Computed values

Crystal; Space group; Method; Result
InNi₃Y₃; Cmcm, orthorhombic; r²SCAN; "Drude plasma energy ħΩ_p 2.88 eV; root-mean-square Fermi velocity 2.90 ×10⁵ m/s; ρλ 19.1 ×10⁻¹⁶ Ω m²; lowest plasma frequency ωp 2.25 eV; Drude plasma energy (maximum over directions) 3.58 eV; ρλ product along the best axis 14.0 ×10⁻¹⁶ Ω m²"
ZnCs₂F₄; I4/mmm, tetragonal; r²SCAN; heat of formation -2.8 eV/atom
Ba5CaMg4; P4/mmm; r²SCAN; "reflectance trough wavelength 670 nm; dip reflectance 46 %"
AgW(PO4)2; C2/m; r2SCAN+U; calculated Eg 1.6 eV
Rh₆Ti₅Mg; Immm, orthorhombic; r²SCAN; "mean Mg Bader volume 5.1 Å^3; mean Ti Bader volume 9.5 Å^3; mean Rh Bader volume 20.7 Å^3"
AuCa₂O₂Cl; R3̄m, rhombohedral; r²SCAN; "magnitude of the O quadrupole coupling constant 6.16 MHz; position of the highest-frequency peak in the oxygen NQR spectrum 1.85 MHz; electric field gradient (EFG) Vzz at chlorine nuclei 1.60 ×10²¹ V/m²; (Vxx − Vyy)/Vzz at the Cl site 0.00; magnitude of the Cl quadrupole coupling constant 3.16 MHz; position of the highest-frequency peak in the chlorine NQR spectrum 1.58 MHz"
Ba8Au2In3; Cmmm; r²SCAN; "Drude plasma energy ħΩ_p 2.06 eV; root-mean-square Fermi velocity 2.65 ×10⁵ m/s; ρλ 33.8 ×10⁻¹⁶ Ω m²; lowest plasma frequency ωp 1.85 eV; Drude plasma energy (maximum over directions) 2.30 eV; ρλ product along the best axis 28.3 ×10⁻¹⁶ Ω m²"
SnNiCu₂; P4/mmm, tetragonal; r²SCAN; "Cu 3d electron count per atom (filled states) 9.8; normalized first moment of the occupied Cu 3d projected density of states about EF -3.35 eV; Ni 3d electron count per atom (filled states) 9.0; normalized first moment of the occupied Ni 3d projected density of states about EF -1.77 eV; Sn 5s electron count per atom (filled states) 1.5; normalized first moment of the occupied Sn 5s projected density of states about EF -8.46 eV"
SnV; P6/mmm, hexagonal; r²SCAN; "rigidity modulus 66.6 GPa; Young's modulus of elasticity 159 GPa; Poisson's ratio 0.19; density ρ 6.88 g/cm3; bulk modulus 86.5 GPa; universal anisotropy index A^U 0.07"
AlCu₃La₃; Cmcm, orthorhombic; r²SCAN; "electric field gradient (EFG) Vzz at aluminum nuclei 0.52 ×10²¹ V/m²; (Vxx − Vyy)/Vzz at the Al site 0.40; magnitude of the Al quadrupole coupling constant 1.85 MHz; position of the highest-frequency peak in the aluminum NQR spectrum 0.540 MHz"
Pd₄Li₃Ge; I4/mmm, tetragonal; r²SCAN; "real part of the relative permittivity at 633 nm -6.4; ε2 at 633 nm 16"
HfPS; Immm, orthorhombic; r²SCAN; "dNN(P–P) 2.23 Å; NN Hf–S separation 2.58 Å"